Calculated properties

[r2SCAN+rVV10] HfO₂:Y (Pca2₁, 6.25% cation-site substitution, 1.56% of O sites vacant for charge balance), film orientation (001), biaxial strain +1%, one Hf₃₀Y₂O₆₃ SQS, switching path: uniform, via tetragonal (remark: not checked against measurements; the tetragonal structure is no minimum here, so the path may pass by others): ferroelectric switching barrier = 70.7 meV per formula unit, end-point energy difference of the switching path (final minus initial) at fixed dopant arrangement = 16.9 meV per formula unit, c-axis spontaneous polarization, half the polarization change on switching = 46.0 μC/cm2
[HSE06 ΔSCF] SiO₂ film on (11-20)-oriented 4H-SiC, added Si atom (bonded to 1 C at 1.98 Å and 3 Si at 2.18 to 2.32 Å; 2.0 Å into the 4H-SiC from the interface) at Si on C's site (charge 0; 2.0 Å into the 4H-SiC from the interface) in a stack (remark: atoms' shifts narrowly missed their lab check; one small model of the interface; the frozen core made Si's shifts 12% too large in test molecules): Si 2p binding energy shift with respect to the average in the interior of defect-free 4H-SiC = -1.74 eV
[DFT-r2SCAN] amorphous ternary oxide containing indium and gallium in a mole ratio of 3 to 1, O atom (bonded to 2 In and 1 Ga; 3.32 Å from the defect) at an O vacancy holding one H (charge +1; as H on metal; the missing O was bonded to 3 In and 1 Ga; nearest metals In at 2.1 Å, In at 2.1 Å, Ga at 2.4 Å, In at 2.6 Å and In at 3.6 Å) (remark: such values missed their lab check; a learned potential made the glass): C_Q(¹⁷O) = 5.88 MHz, asymmetry parameter η of the electric field gradient tensor = 0.50
[DFT-r2SCAN] Au interstitial in a-SiO₂, ensemble mean over amorphous models, lowest-energy site in each (remark: not checked against measurements; a learned potential made the glass; charge or spin leaves the guest in some cells; an electronic state is unsure; inside a band): (3+/2+) level relative to the valence band maximum = -1.16 eV
[HSE06-D3(BJ)//r2SCAN+rVV10] hexacoordinate site on the (01-12) face of GaF₃, reaction Ga(HCOO)2* + F* → Ga vacancy + GaF(HCOO)2(g) at a top Ga atom (originally bonded to 6 F), A = 2.01 nm² per surface cell (remark: not checked against measurements; a state may be metastable): energy required for desorption of the etch product = 4.96 eV
[DFT-r2SCAN] amorphous InGaZnO₄, O atom (bonded to 1 In, 1 Ga and 2 Zn; 2.68 Å from the defect) at an O vacancy with one H 2.1 Å away (charge -1; as H on metal; the missing O was bonded to 1 Ga and 2 Zn; the metals nearest to the vacant site are Zn at 1.4 Å, Ga at 1.6 Å, Zn at 2.8 Å, Zn at 3.4 Å and Zn at 3.6 Å) (remark: such values missed their lab check; a learned potential made the glass; metals trap two of the electrons, and in HSE06 such forms are almost never as stable as charge +1): C_Q(¹⁷O) = 4.25 MHz, asymmetry parameter η of the electric field gradient tensor = 0.86
[RPBE on r2SCAN geometries] initially bare Si(100), with buckled dimers (p(2×2)), after adding 13.5 F per nm², one impact of a neutral 25 eV He atom, incident along the normal, on a line that passes 0.72 Å from F 1.0 Å above the top and 1.81 Å from Si 0.2 Å below the top, slab at 0 K, at the moment of the greatest force on the projectile (remark: not checked against measurements; one trajectory, not a mean): PE vs. resting slab + distant projectile = 15.32 eV
[DFT (LDA)] polar orthorhombic (Pca21) ZrO2 with In on 6.25% of the cation sites and compensating vacancies on 1.56% of the O sites, (111) film at +2% biaxial strain, one quasi-random Zr30In2O63 cell, uniform polarization reversal with oxygen crossing the cation planes, through Pbcm (remark: the same calculation in r2SCAN+rVV10 missed its lab check; real films switch at far lower fields): intrinsic coercive field for forward switching, from the steepest slope of the energy path = 16.5 MV/cm, intrinsic coercive field from the maximum slope of the switching path, backward = 17.8 MV/cm